Simulation summary

According to DFT-r2SCAN, Si-site S at the (101) twin boundary in NiSi (MnP structure type) (substituting for Si 1.8 Å from the boundary plane, one solute atom per 1.01 nm²) (remark: not checked against measurements) has an energy change on moving the solute from a substitutional site in bulk NiSi to the segregation site of -0.25 eV.